Calculated properties

Q: What does DFT (r2SCAN) give for BaNaBiS$_{3}$ in P2$_{1}$/m?
A: The mean distance from the Na site to its 6 nearest neighbours is 2.781 Å.